DFT results

MnGe2Br6 (space group C2/m)
functional: r²SCAN+U+rVV10
nearest neighbours (Mn–Br): 2.68 Å
nearest neighbours (Ge–Br): 2.76 Å

NaSr2BiS4 (space group Imma)
functional: r²SCAN+rVV10
nearest neighbours (Bi–S): 2.83 Å
nearest neighbours (Na–S): 2.87 Å
nearest neighbours (Sr–S): 2.95 Å

Ba6As2PTe (space group P21/c)
functional: r²SCAN+rVV10
nearest neighbours (Ba–P): 3.07 Å
nearest neighbours (Ba–As): 3.32 Å
nearest neighbours (Ba–Te): 3.33 Å

Hg3HfTe2F6 (space group P-3m1)
functional: r²SCAN+rVV10
nearest neighbours (Hf–F): 2.00 Å
nearest neighbours (Hg–Te): 2.66 Å

Mg5Sb3 (space group Cm)
functional: r²SCAN+rVV10
nearest neighbours (Mg–Sb): 2.81 Å
nearest neighbours (Mg–Mg): 2.84 Å

Na3Ac2USe6 (space group C2/m)
functional: r²SCAN+rVV10
nearest neighbours (U–Se): 2.98 Å
nearest neighbours (Na–Se): 3.02 Å
nearest neighbours (Ac–Se): 3.08 Å

TiPdGe (space group P-62m)
functional: DFT-r2SCAN
nearest neighbours (Pd–Ge): 2.48 Å
nearest neighbours (Ti–Ge): 2.72 Å

NaSn(HPO4)F (space group Pnma)
functional: r²SCAN+rVV10
nearest neighbours (H–O): 0.98 Å
nearest neighbours (P–O): 1.51 Å
nearest neighbours (Sn–F): 2.04 Å
nearest neighbours (Na–F): 2.23 Å

CaSnGeO5 (space group C2/c)
functional: DFT-r2SCAN
nearest neighbours (Ge–O): 1.76 Å
nearest neighbours (Sn–O): 1.97 Å
nearest neighbours (Ca–O): 2.25 Å

Ca2AuSi (space group P21/m)
functional: DFT-r2SCAN
nearest neighbours (Au–Si): 2.57 Å
nearest neighbours (Ca–Au): 3.02 Å

Ta2MoSe4S2 (space group P3m1)
functional: r²SCAN+rVV10
nearest neighbours (Mo–S): 2.45 Å
nearest neighbours (Ta–Se): 2.58 Å

Ca2AgZn (space group P4/mmm)
functional: DFT-r2SCAN
nearest neighbours (Ca–Ag): 3.18 Å
nearest neighbours (Ca–Zn): 3.18 Å

Cu2ZrIn (space group P63/mmc)
functional: DFT-r2SCAN
nearest neighbours (Cu–Cu): 2.46 Å
nearest neighbours (Cu–In): 2.65 Å
nearest neighbours (Cu–Zr): 2.79 Å

Sc2ZnIn3 (space group Fmmm)
functional: DFT-r2SCAN
nearest neighbours (Zn–In): 2.62 Å
nearest neighbours (Sc–In): 3.14 Å

TiFeAl (space group Cmcm)
functional: DFT-r2SCAN
nearest neighbours (Ti–Fe): 2.49 Å
nearest neighbours (Fe–Al): 2.52 Å

C15H13ClNO2PSe (space group P-1)
functional: r²SCAN+rVV10
nearest neighbours (P–Se): 2.08 Å